Relaxed structures from a DFT study of these cases:
- the reaction Fe* + en(g) → Fe(en)* (en = ethylenediamine) at a top Fe atom (originally bonded to 5 Cl) on FeCl2(10-14)
- the reaction Fe(en)* + 2 Cl* → Fe vacancy + FeCl2(en)(g) (en = ethylenediamine) at a top Fe atom (originally bonded to 5 Cl) on FeCl2(10-14)
- the reaction Fe* + 2 Cl* → Fe vacancy + FeCl2(g) at a top Fe atom (originally bonded to 5 Cl) on FeCl2(10-14)
- the reaction Fe* + 2 Cl* + en(g) → Fe vacancy + FeCl2(en)(g) (en = ethylenediamine) at a top Fe atom (originally bonded to 5 Cl) on FeCl2(10-14)
- the etch reaction FeCl2(s) + en(g) → FeCl2(en)(g) (en = ethylenediamine) of bulk FeCl2 (C2/m)
- a top Fe atom (originally bonded to 5 Cl) carrying 1 en (en = ethylenediamine) on FeCl2(10-14)

They can include metastable forms and reference structures, such as a clean host or a free molecule. Learned potentials proposed many of the starting structures, and made any amorphous part.

A slab (C2Cl48Fe24H8N2, net moment 96 μB), relaxed in r2SCAN+rVV10 with the first 18 atoms held:
84
Lattice="12.7054 0 0 4.7494 11.7843 0 0 0 27.5" pbc="T T F"
Cl 12.694 0.236 6
Cl 2.897 2.197 6.006
Cl 5.807 4.163 6.002
Cl 8.714 6.128 6.001
Cl 11.624 8.093 6
Cl 14.535 10.052 6.007
Cl 7.803 0.85 6.391
Cl 10.709 2.814 6.392
Cl 13.62 4.779 6.391
Cl 3.822 6.742 6.392
Cl 6.731 8.708 6.392
Cl 9.64 10.672 6.392
Fe 10.369 0.434 6.54
Fe 13.275 2.403 6.539
Fe 3.48 4.364 6.538
Fe 6.388 6.33 6.539
Fe 9.296 8.295 6.538
Fe 12.207 10.258 6.539
Cl 10.175 0.48 8.927
Fe 7.789 0.957 8.863
Cl 5.407 1.407 8.886
Cl 13.08 2.451 8.923
Fe 10.695 2.92 8.864
Cl 8.314 3.374 8.893
Cl 3.272 4.42 8.919
Fe 13.599 4.896 8.866
Cl 11.222 5.339 8.903
Cl 6.187 6.376 8.916
Fe 3.802 6.861 8.867
Cl 14.126 7.319 8.91
Cl 9.111 8.336 8.915
Fe 6.721 8.811 8.867
Cl 4.331 9.277 8.908
Cl 12.021 10.302 8.921
Fe 9.633 10.773 8.86
Cl 7.244 11.227 8.907
Cl 2.9 1.872 11.319
Cl 5.791 3.825 11.34
Cl 8.687 5.781 11.347
Cl 11.608 7.739 11.344
Cl 6.746 8.849 11.346
Cl 7.778 1.022 11.356
Fe 5.338 1.427 11.383
Cl 10.687 2.987 11.361
Fe 8.247 3.39 11.388
Cl 13.595 4.953 11.377
Fe 11.149 5.356 11.403
Cl 3.803 6.899 11.355
Fe 14.08 7.31 11.397
Fe 4.321 9.297 11.388
Cl 9.645 10.837 11.351
Fe 7.205 11.251 11.404
Cl 4.776 11.671 11.45
Cl 14.541 9.703 11.49
Fe 2.877 2.02 13.697
Fe 5.799 3.995 13.719
Fe 8.709 5.961 13.724
Fe 11.59 8.009 13.709
Cl 4.3 9.219 13.832
Cl 7.181 11.303 13.848
Cl 5.246 1.497 13.866
Cl 8.143 3.442 13.875
Cl 11.035 5.414 13.879
Cl 13.913 7.351 13.915
Fe 14.615 9.897 13.928
Fe 17.339 11.681 13.925
Cl 10.338 0.46 14.025
Cl 12.22 10.206 14.23
Cl 13.375 2.296 14.254
Cl 3.574 4.263 14.287
Cl 6.487 6.221 14.32
Cl 9.363 8.194 14.309
N 14.721 9.707 16.087
N 4.906 11.449 16.078
H 14.296 8.791 16.218
H 5.626 10.739 16.189
H 0.598 0.553 16.303
H 14.02 10.38 16.391
H 3.953 9.092 16.577
H 10.994 0.169 16.857
C 15.918 9.801 16.954
C 16.516 11.203 17.039
H 15.65 9.485 17.967
H 16.882 11.349 18.06

A slab (C2Cl48Fe24H8N2, net moment 96 μB), relaxed in r2SCAN+rVV10 with the first 18 atoms held:
84
Lattice="12.7054 0 0 4.7494 11.7843 0 0 0 27.5" pbc="T T F"
Cl 12.694 0.236 6
Cl 2.897 2.197 6.006
Cl 5.807 4.163 6.002
Cl 8.714 6.128 6.001
Cl 11.624 8.093 6
Cl 14.535 10.052 6.007
Cl 7.803 0.85 6.391
Cl 10.709 2.814 6.392
Cl 13.62 4.779 6.391
Cl 3.822 6.742 6.392
Cl 6.731 8.708 6.392
Cl 9.64 10.672 6.392
Fe 10.369 0.434 6.54
Fe 13.275 2.403 6.539
Fe 3.48 4.364 6.538
Fe 6.388 6.33 6.539
Fe 9.296 8.295 6.538
Fe 12.207 10.258 6.539
Fe 9.643 10.776 8.846
Cl 10.18 0.481 8.925
Fe 7.791 0.958 8.866
Cl 5.413 1.41 8.883
Cl 13.081 2.442 8.925
Fe 10.699 2.918 8.868
Cl 8.319 3.374 8.903
Cl 3.282 4.419 8.92
Fe 13.603 4.885 8.867
Cl 11.221 5.335 8.903
Cl 6.18 6.377 8.918
Fe 3.795 6.863 8.864
Cl 14.121 7.304 8.907
Cl 9.101 8.342 8.916
Fe 6.71 8.811 8.877
Cl 4.334 9.286 8.91
Cl 12.026 10.3 8.916
Cl 7.234 11.233 8.912
Cl 2.913 1.881 11.327
Cl 5.81 3.821 11.349
Cl 9.662 10.835 11.324
Cl 7.793 1.017 11.362
Fe 5.345 1.429 11.387
Cl 10.697 2.978 11.37
Fe 8.263 3.388 11.398
Cl 13.596 4.948 11.368
Fe 11.159 5.351 11.399
Cl 8.701 5.784 11.363
Cl 3.796 6.918 11.359
Fe 14.059 7.327 11.413
Cl 11.592 7.744 11.364
Cl 6.72 8.845 11.358
Fe 4.3 9.292 11.395
Cl 14.517 9.705 11.362
Fe 7.207 11.257 11.376
Cl 4.754 11.665 11.58
Fe 2.944 1.976 13.713
Fe 5.825 4.002 13.734
Fe 8.731 5.954 13.746
Fe 11.628 7.918 13.744
Fe 14.518 9.941 13.74
Cl 7.321 11.258 13.77
Cl 5.309 1.49 13.877
Cl 8.171 3.448 13.883
Cl 11.064 5.394 13.885
Cl 13.945 7.359 13.889
Cl 4.118 9.225 13.886
Fe 4.829 11.678 14.109
Cl 10.445 0.315 14.347
Cl 13.449 2.245 14.33
Cl 3.601 4.251 14.263
Cl 6.508 6.24 14.316
Cl 12.277 10.159 14.287
Cl 9.409 8.179 14.374
H 6.344 9.543 15.678
N 5.332 11.324 16.142
H 1.317 0.23 16.332
H 8.488 10.804 16.389
C 5.897 10.015 16.554
H 17.244 11.572 16.726
H 5.094 9.363 16.896
N 7.935 11.183 17.151
C 6.965 10.196 17.623
H 7.395 9.212 17.851
H 8.577 11.446 17.886
H 6.514 10.581 18.543

A slab (C2Cl48Fe24H8N2, net moment 96 μB), relaxed in r2SCAN+rVV10 with the first 18 atoms held:
84
Lattice="12.7054 0 0 4.7494 11.7843 0 0 0 27.5" pbc="T T F"
Cl 12.694 0.236 6
Cl 2.897 2.197 6.006
Cl 5.807 4.163 6.002
Cl 8.714 6.128 6.001
Cl 11.624 8.093 6
Cl 14.535 10.052 6.007
Cl 7.803 0.85 6.391
Cl 10.709 2.814 6.392
Cl 13.62 4.779 6.391
Cl 3.822 6.742 6.392
Cl 6.731 8.708 6.392
Cl 9.64 10.672 6.392
Fe 10.369 0.434 6.54
Fe 13.275 2.403 6.539
Fe 3.48 4.364 6.538
Fe 6.388 6.33 6.539
Fe 9.296 8.295 6.538
Fe 12.207 10.258 6.539
Fe 9.641 10.778 8.847
Cl 10.179 0.483 8.925
Fe 7.79 0.959 8.866
Cl 5.412 1.411 8.882
Cl 13.079 2.444 8.925
Fe 10.697 2.92 8.868
Cl 8.318 3.375 8.902
Cl 3.281 4.421 8.92
Fe 13.602 4.886 8.867
Cl 11.22 5.337 8.903
Cl 6.179 6.378 8.919
Fe 3.794 6.866 8.865
Cl 14.12 7.305 8.905
Cl 9.1 8.343 8.916
Fe 6.708 8.812 8.877
Cl 4.332 9.288 8.909
Cl 12.024 10.302 8.916
Cl 7.233 11.233 8.911
Cl 2.913 1.882 11.32
Cl 5.809 3.822 11.345
Cl 9.659 10.838 11.327
Cl 7.789 1.018 11.362
Fe 5.343 1.431 11.384
Cl 10.695 2.98 11.369
Fe 8.262 3.388 11.399
Cl 13.595 4.951 11.368
Fe 11.157 5.353 11.398
Cl 8.698 5.784 11.359
Cl 3.796 6.922 11.362
Fe 14.058 7.328 11.411
Cl 11.591 7.746 11.362
Cl 6.718 8.849 11.36
Fe 4.298 9.296 11.395
Cl 14.515 9.706 11.358
Fe 7.206 11.259 11.376
Cl 4.75 11.669 11.561
Fe 2.931 1.987 13.705
Fe 5.816 4.008 13.73
Fe 8.724 5.959 13.74
Fe 11.623 7.922 13.742
Fe 14.508 9.946 13.734
Cl 7.303 11.272 13.774
Cl 5.298 1.499 13.875
Cl 8.165 3.455 13.881
Cl 11.059 5.4 13.883
Cl 13.944 7.368 13.887
Cl 4.115 9.245 13.889
Fe 4.809 11.703 14.082
Cl 10.422 0.334 14.307
Cl 13.427 2.275 14.284
Cl 3.591 4.259 14.259
Cl 6.5 6.243 14.311
Cl 12.271 10.159 14.297
Cl 9.401 8.185 14.362
H 6.315 9.617 15.742
N 5.282 11.405 16.127
H 1.255 0.325 16.306
H 8.441 10.915 16.435
C 5.851 10.117 16.595
H 17.179 11.664 16.686
H 5.049 9.47 16.95
N 7.873 11.323 17.17
C 6.902 10.351 17.671
H 8.5 11.626 17.902
H 7.334 9.382 17.952
H 6.433 10.775 18.564

A slab (C2Cl48Fe24H8N2, net moment 96 μB), relaxed in r2SCAN+rVV10 with the first 18 atoms held:
84
Lattice="12.7054 0 0 4.7494 11.7843 0 0 0 27.5" pbc="T T F"
Cl 12.694 0.236 6
Cl 2.897 2.197 6.006
Cl 5.807 4.163 6.002
Cl 8.714 6.128 6.001
Cl 11.624 8.093 6
Cl 14.535 10.052 6.007
Cl 7.803 0.85 6.391
Cl 10.709 2.814 6.392
Cl 13.62 4.779 6.391
Cl 3.822 6.742 6.392
Cl 6.731 8.708 6.392
Cl 9.64 10.672 6.392
Fe 10.369 0.434 6.54
Fe 13.275 2.403 6.539
Fe 3.48 4.364 6.538
Fe 6.388 6.33 6.539
Fe 9.296 8.295 6.538
Fe 12.207 10.258 6.539
Cl 10.177 0.486 8.92
Fe 7.787 0.965 8.864
Cl 5.402 1.409 8.904
Cl 13.088 2.446 8.926
Fe 10.701 2.922 8.863
Cl 8.318 3.378 8.89
Cl 3.283 4.414 8.924
Fe 13.606 4.886 8.863
Cl 11.225 5.34 8.892
Cl 6.18 6.373 8.916
Fe 3.801 6.859 8.865
Cl 14.129 7.303 8.898
Cl 9.102 8.346 8.915
Fe 6.709 8.814 8.873
Cl 4.328 9.275 8.891
Cl 12.015 10.306 8.92
Fe 9.634 10.779 8.856
Cl 7.235 11.24 8.928
Cl 5.817 3.831 11.331
Cl 8.707 5.793 11.342
Cl 11.599 7.753 11.345
Cl 6.706 8.827 11.344
Cl 14.523 9.712 11.336
Cl 7.809 1.02 11.351
Fe 5.373 1.432 11.409
Cl 10.697 2.989 11.355
Fe 8.265 3.397 11.386
Cl 13.601 4.961 11.362
Fe 11.164 5.359 11.387
Cl 3.797 6.925 11.375
Fe 14.061 7.333 11.4
Fe 4.297 9.287 11.383
Cl 9.629 10.833 11.353
Fe 7.173 11.236 11.4
Cl 4.755 11.661 11.445
Cl 2.943 1.879 11.486
Fe 5.819 3.984 13.71
Fe 8.726 5.969 13.721
Fe 11.633 7.943 13.722
Fe 14.512 10.001 13.699
Cl 7.225 11.196 13.818
Fe 0.127 0.114 13.94
Cl 5.391 1.506 13.871
Fe 2.877 1.936 13.907
Cl 8.192 3.472 13.868
Cl 11.071 5.421 13.871
Cl 13.961 7.404 13.878
Cl 4.141 9.355 13.899
Cl 13.249 2.412 14.006
Cl 10.396 0.388 14.245
Cl 3.586 4.28 14.265
Cl 6.499 6.224 14.304
Cl 9.408 8.192 14.326
Cl 12.277 10.178 14.29
N 3.101 1.609 16.037
H 3.782 0.859 16.13
N 4.953 11.674 16.104
H 4.557 10.743 16.219
H 3.594 2.468 16.275
H 12.183 0.53 16.415
H 6.881 11.069 16.632
H 1.231 2.16 16.789
C 1.391 0.01 16.976
C 1.996 1.412 17.004
H 2.369 1.598 18.015
H 5.874 11.523 18.002

A molecule (C2Cl2FeH8N2, net moment 4 μB), relaxed in r2SCAN+rVV10:
15
C2Cl2FeH8N2
Fe -1.572 0.785 0.536
Cl -3.168 -0.705 0.312
Cl -1.098 2.839 1.146
N 0.062 -0.387 1.356
C 0.827 -0.971 0.24
C 0.974 0.073 -0.853
N -0.367 0.536 -1.254
H -0.282 -1.107 1.98
H 0.639 0.243 1.904
H 1.812 -1.338 0.543
H 0.252 -1.821 -0.137
H 1.551 -0.337 -1.688
H 1.514 0.939 -0.464
H -0.313 1.401 -1.779
H -0.83 -0.15 -1.842
